Simulation summary

- TmAgMo$_{2}$O$_{8}$ (P2/c): r2SCAN formation energy from the elements -2.33 eV atom⁻¹
- Bi$_{2}$AsSe$_{2}$ (C2/m): r2SCAN+rVV10 formation energy from the elements -0.29 eV atom⁻¹
- K$_{3}$Si(NO$_{3}$)F$_{6}$ (P6$_{3}$/mmc): r2SCAN+rVV10 formation energy from the elements -2.63 eV atom⁻¹
- Cd$_{31}$TiO$_{16}$Te$_{16}$ (C2): r2SCAN formation energy from the elements -0.82 eV atom⁻¹
- Sr3AsN (Pm-3m): r2SCAN formation energy from the elements -1.07 eV atom⁻¹
- K4Bi2O5 (P-1): r2SCAN formation energy from the elements -1.51 eV atom⁻¹
- NbIrTe$_{4}$ (P2/m): r2SCAN+rVV10 formation energy from the elements -0.28 eV atom⁻¹
- In$_{8}$TiSi$_{7}$O$_{28}$ (Cm), NM calculation: B3LYP formation energy from the elements -2.44 eV atom⁻¹
- Sc$_{2}$Hf$_{3}$N$_{4}$ (P$\bar{3}$m1): r2SCAN formation energy from the elements -1.77 eV atom⁻¹
- Hf$_{20}$VAg$_{3}$Sn$_{12}$ (P$\bar{3}$1m): r2SCAN formation energy from the elements -0.34 eV atom⁻¹
- CsTeF5 (Pbcm): r2SCAN+rVV10 formation energy from the elements -2.61 eV atom⁻¹
- AgIn$_{5}$Se$_{4}$S$_{4}$ (P$\bar{4}$2m): r2SCAN+rVV10 formation energy from the elements -0.64 eV atom⁻¹